[RPBE on r2SCAN geometries] MoP (#187), vacancy-assisted Au migration, on P's site, paired with a vacancy of P (remark: not checked against measurements): solute-vacancy binding energy (positive if they attract) = 0.07 eV
[rev-vdW-DF2//r2SCAN+rVV10] H-terminated 4H-SiC(0001) (one H per top Si) with 12.2 H per nm² replaced by I, 0.98 nm² cell (remark: a rebuilt layer, which a real surface needn't reach; on the hexagonally stacked one of this polytype's two terraces; r2SCAN+rVV10 missed its lab check on level shifts): shift of the vacuum level from the unmodified surface (against the potential deep in the slab) = 0.77 eV
[HSE06] polar orthorhombic HfO2 (#29), complex formed by a Ti atom occupying a Hf lattice site and an Al atom occupying a Hf lattice site (Ti_Hf–Al_Hf), in its lowest form at each charge (remark: the pair may not be bound; the supercell may bias an open shell's anisotropy; it may have changed its form; not checked against measurements): change in formation energy at -2% biaxial strain in the (001) plane (charge -2, Fermi level at the valence band top) = -157 meV
[HSE06 + one-dimensional multiphonon theory] Si, complex formed by a native Si interstitial and a Ge substitutional (Si_i–Ge_Si), net spin 1 μB at charge +1 and 0 μB at charge 0, in a metastable form at charge +1 (remark: it has rearranged away from the named sites; one charge is never the lowest (negative U); from an extrapolated curve; other routes probably dominate; such values missed their lab check badly, and real capture can be far faster): direct multiphonon capture cross-section at 300 K (electron capture at charge +1) = 3.7e-18 cm², direct multiphonon capture cross-section at 150 K (electron capture at charge +1) = 6.1e-21 cm², direct multiphonon capture cross-section at 450 K (electron capture at charge +1) = 7.3e-17 cm², direct multiphonon capture coefficient at 300 K (electron capture at charge +1) = 7.8e-11 cm³/s, activation energy of the capture cross-section near 300 K (electron capture at charge +1) = 0.21 eV
[r2SCAN-D4/SMD//B3LYP-D4] H2SO5 oxidation of the Si–H bond of the Si model cluster Si(SiH3)F2–H in water, 3 further explicit waters, etchant at 1 mol/L, its parts already together, multistep oxidation (remark: this method missed its lab check; the change with temperature is unreliable): log10 of the Eyring rate per bond in s⁻¹ (80 °C, 1 mol/L of preassociated etchant) = 3.3, log10 of the Eyring rate per bond in s⁻¹ (130 °C, 1 mol/L of preassociated etchant) = 3.3
[HSE06] cubic diamond (C), Se substitutional (Se_C), charge +1, spin 1/2, about Cs symmetry, nucleus: C with 4 C at 1.52 to 1.56 Å, 2.46 Å from the atom with the most spin: isotropic ¹³C hyperfine coupling a = 41.7 MHz, axial ¹³C hyperfine coupling b (A∥ = a + 2b) = 0.79 MHz, net spin on the atom (in its Voronoi cell) = 0.024 electrons, net s spin on the atom (in its PAW sphere) = 0.005 electrons, net p spin on the atom (in its PAW sphere) = -0.001 electrons
[ωB97M-V/SMD//B3LYP-D4] hydrolysis of the Si-N bond of Si(NH2)2-NH in ring Si(NH2)2NH(SiH2NH)3, a cluster model of silicon nitride, in water, 3 further explicit waters, in pure water, associative path (remark: this method missed its lab check): electronic energy of the reactant complex relative to the separated reactants = -42.3 kJ/mol, electronic energy of the first transition state relative to the separated reactants (Si-O forms) = 30.0 kJ/mol, electronic energy of the first intermediate relative to the separated reactants (adduct) = -72.1 kJ/mol, electronic energy of the second transition state relative to the separated reactants (H transfer) = -13.0 kJ/mol, electronic energy of the second intermediate relative to the separated reactants (adduct) = -21.8 kJ/mol, electronic energy of the third transition state relative to the separated reactants (H transfer) = -14.1 kJ/mol
[HISS] O atom in an interstitial position near the boundary between orthorhombic Hf0.5Zr0.5O2(100) and amorphous Al2O3, 4.1 Å into the amorphous Al2O3 from interface 1, bonded to 3 Al at charge 0, bonded to 3 Al at charge -2 (remark: one site in one model; the defect moves or rebonds away from this site; its depth differs with its charge; the same calculation in HSE06 missed its lab check): effective correlation energy U (charge -1) = -1.27 eV
[r²SCAN] TiSi (#62), Li diffusing interstitially, axes b < c < a: Bader charge of Li (at the transition state) = 0.77 e, magnetic moment of Li (at the transition state) = 0 μB, relaxation volume (at the transition state) = 12.9 Å³, shortest Li-Ti distance (at the transition state) = 2.03 Å, shortest Li-Si distance (at the transition state) = 2.16 Å
[r2SCAN ΔSCF on HSE06 geometries] SiO2 on the polar planes of SiC (4H polytype, model 4), C atom (bonded to 3 Si at 1.88 to 1.90 Å and 1 P at 1.89 Å; bonded to the added P; 1.3 Å into the 4H-SiC from the interface at the Si face (0001) of 4H-SiC) at a C dangling bond (backed by three C, a C on a Si site of the top layer) with P in place of the C (charge 0; 0.6 Å into the 4H-SiC from the interface at the Si face (0001) of 4H-SiC) in a stack (remark: atoms' shifts narrowly missed their lab check; one small model of the interface): core-level C 1s binding-energy shift (relative to the mean line inside the 4H-SiC without the defect) = 0.34 eV
[r²SCAN] rutile TiO2, Pd atom occupying a Ti lattice site (Pd_Ti), net spin 1 μB at charge -1 and 2 μB at charge -2 (remark: a lower electronic state was found; depends on the cell's size; such values missed their lab check): relaxation energy (charge -1, from the geometry of charge -2) = 0.93 eV, Huang Rhys factor (charge -1, from the geometry of charge -2) = 16, effective phonon energy (charge -1, along the -1/-2 configuration coordinate) = 52 meV, relaxation energy (charge -2, from the geometry of charge -1) = 0.87 eV, Huang Rhys factor (charge -2, from the geometry of charge -1) = 15, effective phonon energy (charge -2, along the -1/-2 configuration coordinate) = 49 meV
[r2SCAN + harmonic transition-state theory] an N dangling bond (backed by three Ga) near the interface of Si3N4 on the polar faces of Al0.25Ga0.75N, 0.9 Å into the Al0.25Ga0.75N from interface 2, the N face, (000-1), of Al0.25Ga0.75N against Si3N4, total charge 0, reaction: N-H → bare N + H on a nearby anion (remark: one path at one site in one model; only H's modes are counted; no tunnelling; not checked against measurements): kinetic isotope effect on the forward rate, hydrogen over deuterium (at 125 °C) = 3.8, kinetic isotope effect on the forward rate, hydrogen over deuterium (at 400 °C) = 2.3, kinetic isotope effect on the reverse rate, hydrogen over deuterium (at 125 °C) = 3.5, kinetic isotope effect on the reverse rate, hydrogen over deuterium (at 400 °C) = 2.2
[r²SCAN] amorphous multicomponent oxide with In, Ga and Zn cations in a mole ratio of 2:1:1, O atom (bonded to 3 In and 1 Zn at 2.02 to 2.31 Å), defect-free, quenched sample 8 (remark: such values missed their lab check; a learned potential made the glass): quadrupole coupling C_Q of ¹⁷O = 2.32 MHz, field-gradient asymmetry η = 0.35
[HSE06] a Si dangling bond (backed by two N and one O) with added Br near the interface of Si4O5N2 on Si(001), 4.1 Å into the amorphous Si4O5N2 from interface 1 (remark: one site in one model): net spin moment (charge state 0) = 0.00 μB, length of the Br atom's shortest bond, to Si (charge state 0) = 2.263 Å, intrinsic atomic orbital (IAO) charge of the Br atom (charge state 0) = -0.23 e
[HSE06-D3(BJ)//r2SCAN+rVV10] β-Si3N4(0001) surface with 6.0 NH2 and 6.0 NH groups per nm², etch step (*N)2(*NH)Si(NH2) + HF(g) + MeOH(g) → (*N)2(*NH)SiF + CH3OH(g) + NH3(g) (HF replacing NH2, with MeOH as the proton's relay), 1.50 nm² cell (remark: r2SCAN+rVV10 missed its lab check on barriers): transition-state energy (relative to the separated reactants) = -0.11 eV, reverse barrier (from the adsorbed products) = 1.55 eV
[HISS] Mo_Al near the a-Al2O3/monolayer MoS2 interface, 2.9 Å into the amorphous Al2O3 from interface 1, at a site bonded to 4 O (remark: one site in one model; not converged with the cell's size; the same calculation in HSE06 missed its lab check): effective correlation energy U (charge +2) = 1.72 eV
[DD-r2SCAN] sinoite (Si2N2O), F atom occupying an O lattice site (F_O), net spin 0 μB at charge +1 and 1 μB at charge 0 (remark: one charge is never the lowest (negative U); one vibration describes it poorly; from an extrapolated curve; such values missed their lab check): Huang Rhys factor (charge 0, from the geometry of charge +1) = 78
[HSE06] InP, P-on-In antisite (P_In), charge +1, spin 1/2, about C3v symmetry, nucleus: P with 4 P at 2.28 to 2.61 Å, part of the defect, 2.61 Å from the atom with the most spin (remark: its structure isn't quite that of the measured centre): net spin on the atom (in its Voronoi cell) = 0.154 electrons, net s spin on the atom (in its PAW sphere) = 0.104 electrons, net p spin on the atom (in its PAW sphere) = 0.037 electrons, net d spin on the atom (in its PAW sphere) = 0.001 electrons
[r²SCAN] amorphous In-Ga-Zn oxide (In:Ga:Zn = 3:1:1), O atom (neighbours Ga at 1.93 Å (which has 5 O), In at 2.07 Å (6 O), In at 2.19 Å (6 O)), defect-free, quenched sample 7 (remark: not checked against measurements; a learned potential made the glass): initial-state O 1s binding-energy shift (relative to its element's mean in the defect-free film) = -0.67 eV
[HISS] Mo on Si's site near the interface of amorphous SiO2 on monolayer MoS2, 3.1 Å into the amorphous SiO2 from interface 2, at a site bonded to 4 O, Fermi level at the VBM of monolayer MoS2, against bcc Mo and Si (remark: one site in one model; a hybrid's energy for a metal is a doubtful reference; not checked against measurements): formation energy (charge +1) = 3.52 eV
[LAK on r2SCAN geometries] indium gallium oxide (amorphous, 1 In per 5 Ga), O atom (bonded to 1 In and 2 Ga; 3.63 Å from the defect) (the higher in coupling of 2 such) at an O vacancy (charge 0; the missing O was bonded to 3 Ga; nearest metals Ga at 1.4 Å, Ga at 1.6 Å, Ga at 2.8 Å, Ga at 3.2 Å and Ga at 3.4 Å) (remark: such values missed their lab check; a learned potential made the glass): quadrupole coupling C_Q of ¹⁷O = 4.94 MHz
[r2SCAN ΔSCF on r2SCAN+rVV10 geometries] hydroxylated wurtzite ZnO(0001), with 5.6 bridging OH per nm², Zn atom (in HOZn; bonded to O, and to 2 O of the surface) of the adsorbed product of the step O-ZnEt* + OH → O-Zn(OH)* + Et (earlier: ZnEt2 binds at O-H and loses Et as C2H6), coverage 0.92 per nm² (remark: its lab check passed, but had no case like this; the slab has an unscreened polarization field; the product may have lower forms): final-state (screening) part of the Zn 2p3/2 shift (relative to the substrate's own line) = 0.13 eV
[HSE06] quartz (SiO2) (#154), complex formed by a Sn atom occupying a Si lattice site and a Ge atom occupying a Si lattice site (Sn_Si–Ge_Si), charge -1, spin 1/2, about C1 symmetry, nucleus: O with 1 Si at 1.58 Å and 1 Sn at 1.98 Å, 1.98 Å from the atom with the most spin (remark: a lower, rearranged state exists): isotropic ¹⁷O hyperfine coupling a = -40.9 MHz, axial ¹⁷O hyperfine coupling b (A∥ = a + 2b) = -3.03 MHz, quadrupole coupling eQVzz/h of ¹⁷O = -5.09 MHz, field-gradient asymmetry η = 0.38, net spin on the atom (in its Voronoi cell) = 0.021 electrons, net s spin on the atom (in its PAW sphere) = 0.005 electrons
[r2SCAN+rVV10//rev-vdW-DF2] reaction Ta(NH2)Cp(CO)2* → TaCp(CO)2* + NH2* on N-terminated ε-TaN(10-11) (remark: the same calculation in rev-vdW-DF2 missed its lab check; further bonds break past the saddle): activation barrier from the adsorbed reactant = 0.51 eV